First-principles data

According to PBEsol ΔSCF on r²SCAN+rVV10 geometries, a C atom (in C2H5Zn; bonded to 2 H, C and Zn) of the adsorbed product of the step ZnEt2 → ZnEt* + Et* on bare Ni(111) (coverage 1.20 per nm²) (remark: not checked against measurements; the product may have lower forms) has a core-level C 1s binding-energy shift (relative to C bonded to 2 H, C and Zn in gaseous ZnEt2, after adding the adsorbate-free surface's work function) of -1.08 eV.

At the HSE06//r²SCAN+rVV10 level, the removal of one surface atom as GaF3(g) on initially bare GaAs(110), after adsorbing 13.3 F per nm² (1.35 nm² cell) (remark: not checked against measurements; a rebuilt layer, which a real surface needn't reach; an upper bound) shows an E_rem, lowest value among the sites found, any ligands sourced from the surface of 1.58 eV.

At the r2SCAN level, an extra C atom in amorphous Ir45Ta55 (in one cell, at the highest saddle of the easiest endless path, with nearby atoms Ta 2.05, Ir 2.06, Ta 2.08, Ta 2.16 Å away) (remark: a learned potential made the glass) shows a C Bader charge of -1.32 e, an approximate partial atomic volume of carbon of 6.9 Å3 and a greatest distance moved by a host atom (one of the tantalum atoms) of 0.33 Å.

According to HSE06, an O vacancy with added 2 H near the interface of Al2O3 on 4H-SiC(0001) (0.8 Å into the amorphous Al2O3 from interface 1, the Si face, (0001), of 4H-SiC against Al2O3) (remark: one site in one model; includes a wider rearrangement of the stack; not checked against measurements) has an Eb relative to 2 free H atoms (positive if bound), at fixed charge q = 0 of 4.46 eV, a binding energy (positive if bound) relative to 2 free H atoms (Fermi level at mid-gap of 4H-SiC) of 5.03 eV and a binding energy (positive if bound) relative to 2 free H atoms (Fermi level at the CBM of 4H-SiC) of 4.46 eV.

At the HSE06 level, Be on B's site next to a vacancy of N in BN (F-43m) (in its lowest form at each charge) (remark: not checked against measurements) shows a lowest eigenvalue of the elastic dipole tensor in charge state 0 (positive for lattice expansion) of -1.8 eV, an intermediate eigenvalue of the elastic dipole tensor in charge state 0 (positive for lattice expansion) of 2.4 eV and a largest principal value of the elastic dipole tensor in charge state 0 (positive for lattice expansion) of 2.4 eV.

At the PBEsol level, the band of the Si-O stretch of O bonded to Si and Zn (one mode per cell) at the reacting site after the step Zn-O-H* + Hf(NMe2)4 → Zn-O-Hf(NMe2)3* + HNMe2 (earlier: ZnMe2 binds at O-H and loses Me as CH4, then H2O replaces the grafted group's Me with OH, releasing CH4) on α-cristobalite SiO2(101) with 4.9 single silanols per nm² (1.6 nm² cell) (remark: not checked against measurements; the product may have lower forms; rough, from few k-points) shows an in-plane infrared intensity Ix + Iy per cell of 130 km/mol.

According to r2SCAN, Ti diffusion along the Σ7 (21-30)[0001] symmetric tilt grain boundary in hcp Ru (remark: this method missed its lab check) has an energy change on segregation from the lowest-energy site in bulk Ru (negative if energetically favourable) of -0.97 eV.

According to rev-vdW-DF2 with HSE06 band edges, a Cu dopant on a Ce site in ceria (CeO2) (chemical potentials referenced to the elemental phases) (remark: not checked against measurements) has an E_form (EF at midgap) of 10.93 eV and a ground-state defect charge for EF − EV = Eg/2 of -1 e.